Computed values

compound & method & remark & migration barrier on the upper terrace, by hopping [eV] & migration barrier along the step bottom, by hopping [eV] & barrier for adatom descent by rolling over the step edge, from the upper-edge site [eV] & step-edge (Ehrlich–Schwoebel) barrier for interlayer hopping, descent saddle minus terrace saddle [eV] & exchange barrier for interlayer transport down the step, measured from the upper-edge site [eV] & E$_{ES}$ (exchange), descent saddle relative to terrace saddle [eV] \\
\hline
Ni/Pt(111) (single adatom, B step, triangular microfacet) & r2SCAN+rVV10 & this method missed its lab check on barriers; the slab's magnetism may be an artefact & 0.285 & 0.343 & 0.623 & 0.431 & 0.592 & 0.400 \\
Pt/Ag(111) (single adatom, B step, triangular microfacet) & RPBE & the same calculation in r2SCAN+rVV10 missed its lab check on barriers; the adatom is metastable, as it's lower once it enters or rearranges the surface & 0.045 & 0.446 & 0.713 & 0.587 & 0.006 & -0.120 \\